bare NiSi (010) substrate (Pnma axes, b < a, c), reacted MoCl5 (split into Cl4Mo (on Ni and Si) and Cl (on Si)), θ = 0.89 nm⁻² by r2SCAN on r2SCAN+rVV10 geometries (remark: the thin slab distorts; the surface is metastable, as it has a lower form; other products may be lower) → surface work function in the presence of the adsorbate 4.95 eV
gas-phase reaction SiMeCl3 + NH3 → SiCl3(NH2) + CH4 by r2SCAN-D4//PBE0-D3(BJ) → enthalpy change of the reaction at 298 K -55.4 kJ mol⁻¹
the gas-phase dissociative ionization e⁻ + PtO(OH) → PtO + OH⁺ + 2 e⁻ by r2SCAN-D4//ωB97X-D3(BJ) (remark: not checked against measurements) → thermochemical threshold at 0 K 16.53 eV
amorphous Si3N4 with 4.3 NH2 and 4.3 NH per nm², S atom (in CH3O3S; bonded to 3 O and C) of reacted MeSO3H (split into CH3O3S (on Si) and H (on N)), coverage 0.86 per nm² by HSE06 ΔSCF on r2SCAN+rVV10 geometries (remark: its lab check passed, but had no case like this; one small patch, and a learned potential made the glass; the surface is metastable, as it has a lower form; other products may be lower) → binding energy Eb of the sulfur 2p3/2 level with respect to the vacuum level of the surface without adsorbates (calibrated to one measured line) 173.43 eV
gas-phase dissociative electron attachment e⁻ + n-C3F7OCF=CF2 → CF3CFCF2OCFCF2⁻ (rearranged) + F, parent molecule: perfluoro(propyl vinyl ether) by ωB97M-V//ωB97X-D3(BJ) (remark: not checked against measurements) → thermochemical threshold at 0 K 1.34 eV
gas-phase reaction Sc(OEt)3 + NH3 → Sc(NH2)(OEt)2 + EtOH by transition-state theory on ωB97M-V//PBE0-D3(BJ) (remark: not checked against measurements; the saddle lies below the separated products; the reactants first form a complex; the barrier from the reactants' complex may be much higher) → log10 of the rate per molecule in s⁻¹ at a co-reactant partial pressure of 100 Pa and 200 °C -1.1, log10 of the rate per molecule in s⁻¹ at a co-reactant partial pressure of 100 Pa and 300 °C 0.4, log10 of the rate per molecule in s⁻¹ at a co-reactant partial pressure of 100 Pa and 400 °C 1.4
w-aluminum nitride, scandium incorporated on the aluminum sublattice, lowest-energy configuration for each charge state by hybrid DFT (HSE06) (remark: not checked against measurements) → ΔEf (q = 0) at a hydrostatic volume change ΔV/V0 = -1.5% 140 meV, ΔEf (q = 0) at a hydrostatic volume change ΔV/V0 = +1.5% -136 meV, formation energy at -2% (001) biaxial strain relative to the unstrained crystal, q = 0 349 meV, formation energy at +2% (001) biaxial strain relative to the unstrained crystal, q = 0 -367 meV, strain-induced shift in formation energy for charge state q = 0, uniaxial stress along [100], ε = -1% 62 meV, strain-induced shift in formation energy for charge state q = 0, uniaxial stress along [100], ε = +1% -66 meV
GaS monolayer on a polar CuInP2S6 monolayer, √3×√3 on 1×1 cells, rotated by 30°, the polar layer strained to fit, as the polar layer's dipole switches from away from GaS to toward it by r2SCAN+rVV10 (remark: not checked against measurements) → energy change ΔE -1.73 meV/Å², change in the vacuum-to-vacuum electrostatic potential difference, Δ(φ_above − φ_below) 1.061 V, conduction-band offset shift Δ[Ec(GaS) − Ec(polar layer)] -0.656 eV, relative electrostatic potential shift ΔV_avg (GaS atomic-site average minus polar-layer atomic-site average) 0.577 V
oxygen vacancy in amorphous InGaZnO4, 168-atom supercell, sample 6 by r2SCAN + transition-state theory (remark: a learned potential made the glass; not checked against measurements) → log10 defect diffusivity (cm²/s), 100 °C, EF at conduction band minimum, trapping at q = 0 -18.6, log10 defect diffusivity (cm²/s), 200 °C, EF at conduction band minimum, trapping at q = 0 -14.9, log10 defect diffusivity (cm²/s), 300 °C, EF at conduction band minimum, trapping at q = 0 -12.6, log10 defect diffusivity (cm²/s), 400 °C, EF at conduction band minimum, trapping at q = 0 -11.1
amorphous InGaZnO_x (In/Ga/Zn molar ratio 3/2/1), Zn atom (bonded to 4 O and 1 H; to 5 O without the defect; 1.93 Å from the defect) at an O vacancy holding one H (charge +1; as H on metal; the missing O was bonded to 2 In and 1 Zn; nearest metals In at 1.9 Å, Zn at 2.3 Å, In at 2.6 Å, Ga at 2.9 Å and Ga at 3.3 Å) by HSE06 on r2SCAN geometries (remark: such values missed their lab check; a learned potential made the glass; includes a lasting rearrangement of the glass) → zinc-67 quadrupolar coupling C_Q 24.0 MHz
gaseous Ga(OEt)3, name: triethoxogallium by r2SCAN-D4//ωB97X-D3(BJ) (remark: not checked against measurements) → IE_v 8.97 eV, adiabatic ionisation potential (AIP) 8.79 eV, electron affinity (adiabatic) 0.89 eV, vertical photodetachment energy of the anion 2.04 eV
hydrogen interstitial close to the amorphous HfO2/amorphous InGaZnO4 interface, 6.8 Å inside a-InGaZnO4 from interface 1, O coordination number 1 (q = +1) and 1 (q = -1) by TASK (remark: one site in one model; one charge is only metastable; the glass itself may hold the carrier; the H stays a proton, with its electrons on the stack's own atoms; the same calculation in HSE06 missed its lab check) → ε(+1/-1) − E_VBM, a-InGaZnO4 2.86 eV
BN* → B* + N* on Si-terminated tetragonal MoSi2(112) by harmonic transition-state theory on r2SCAN+rVV10//rev-vdW-DF2 (remark: the same calculation in rev-vdW-DF2 missed its lab check on barriers; the surface itself rearranges) → decadic logarithm of the forward rate coefficient in s⁻¹ at 200 °C -2.8, decadic logarithm of the forward rate coefficient in s⁻¹ at 300 °C -0.1, decadic logarithm of the forward rate coefficient in s⁻¹ at 400 °C 1.9
substitutional Al at the N site in an amorphous HfO2 stack between TiN(001) electrodes, 2.6 Å from the electrode's outer plane at interface 1, at a site bonded to 5 Ti, 8.6×10¹³ per cm² by LAK (remark: one site in one model; the defect moves or rebonds away from this site) → Bader charge of the Al atom 2.50 e
process H2O + GeH2(SiH3)2 → H2 + GeH(OH)(SiH3)2 in the aqueous phase, undissociated solutes at 1 mol L⁻¹ in pure water, no explicit solvent molecules by LC-ωPBE-D3(BJ)/SMD//B3LYP-D4 (remark: checked against only a few measurements) → G(products) − G(reactants) at 25 °C 15.7 kJ mol⁻¹
lone aluminum adatom on Al(110) by transition-state theory on PBEsol with r2SCAN+rVV10's prefactor (remark: the same calculation in r2SCAN+rVV10 missed its lab check on barriers; the prefactor is assumed, and may be tenfold off) → rate constant kex(25 °C) per path for exchange with a surface atom 3000 s⁻¹, rate constant kex(100 °C) per path for exchange with a surface atom 210000 s⁻¹, rate constant kex(250 °C) per path for exchange with a surface atom 2.7e+07 s⁻¹, rate constant kex(400 °C) per path for exchange with a surface atom 3.9e+08 s⁻¹
polar orthorhombic (Pca21) Hf0.5Zr0.5O2, Hf16Zr16O64 SQS (one configuration), (001) film strained biaxially by +1%, collective polarization reversal with role reversal of polar and spacer layers by DFT-PBEsol (remark: not checked against measurements) → half the switched polarization along c 51.0 μC/cm²
reaction CF3COF(g) → CF3CO(g) + F(g), parent molecule: trifluoroacetyl fluoride by B2GP-PLYP-D3(BJ)//ωB97X-D3(BJ) (remark: not checked against measurements) → ΔE_diss(0 K) 4.98 eV
orthorhombic TiSi2 (titanium disilicide) (#70), randomly located oxygen interstitial defects (O_i), defect-to-lattice-site ratio 6.2:100 by DFT-PBEsol (remark: the interstitials may not be on their most stable site) → RMS atomic displacement from lattice sites 0.18 angstrom, largest principal strain against the perfect crystal at equal volume (in any cell, uncertain by up to 2 points) 1.0 %, average number of silicon atoms coordinating an interstitial 2, average number of titanium atoms coordinating an interstitial 0.3
amorphous SiO2 with 4.1 OH per nm², N atom (in a molecule with no bond to the surface; bonded to H and 2 C) of intact adsorbed imidazole, coverage 0.69 per nm² by r2SCAN ΔSCF on r2SCAN+rVV10 geometries (remark: its lab check passed, but had no case like this; one small patch, and a learned potential made the glass; the surface is metastable, as it has a lower form) → binding energy Eb of the nitrogen 1s level with respect to the vacuum level of the surface without adsorbates (calibrated to one measured line) 406.49 eV
the gas-phase reaction AlCl2(OMe) → AlCl2 + OMe by a collision-limit estimate on ωB97M(2)//PBE0-D3(BJ) (remark: not checked against measurements) → upper bound on log10(k∞/s⁻¹) at 200 °C -33.4, upper bound on log10(k∞/s⁻¹) at 300 °C -24.3, upper bound on log10(k∞/s⁻¹) at 400 °C -18.0
hexagonal Zn (zinc) (#194), slip by 1/3[-1-123] on the (11-22) plane by DFT (r2SCAN) (remark: not checked against measurements) → γus (normal relaxation only) 636 mJ/m², u_max/u_slip on the γ-line, with relaxation only perpendicular to the slip plane 0.75, τ_max (relaxed only along the normal) 8.88 GPa
RP-structured Sr5Ti4O13, (001) film at +2% biaxial strain, space group Cmc21, the ideal Ruddlesden-Popper cell's axes a ≤ b by r2SCAN+rVV10 (remark: not checked against measurements) → site-averaged Ti polar displacement δa 0.092 angstrom, average b-axis polar displacement of titanium atoms 0.092 angstrom, average polar displacement of Ti along c 0.000 angstrom
bare W(110) versus amorphous Si3N4 with 4.3 NH2 and 4.3 NH per nm², initial uptake of Mo(CO)6 after the inhibitor methanesulfonic acid (100 Pa; a layer with a one-molecule gap in each cell wherever it stays), precursor at 10 Pa by transition-state theory on r2SCAN+rVV10 (no better than guessing on published processes) (remark: this method missed its lab check on sticking probabilities; first steps on ideal surfaces, not a film's selectivity; one patch of a glass that a learned potential made; the slab has a lower form; this approach missed its lab check on selectivity; uptake on Si3N4 may be too high; uptake on W(110) may be too low) → decadic logarithm of the uptake rate ratio r(W(110))/r(Si3N4) at 150 °C -2.5, decadic logarithm of the uptake rate ratio r(W(110))/r(Si3N4) at 250 °C -2.5